DFT results

Formula; Case; Functional; Remark; Quadrupole coupling constant eQV_zz/h for titanium-47 [MHz]; Nuclear quadrupole coupling asymmetry η
rutile (TiO2); palladium dopant on a titanium site (PdTi), charge -2, spin 1, about D2h symmetry, nucleus: Ti with 6 O at 1.86 to 2.00 Å, 3.57 Å from the atom with the most spin, mean of 4 alike; HSE; not checked against measurements; -29.0; 0.35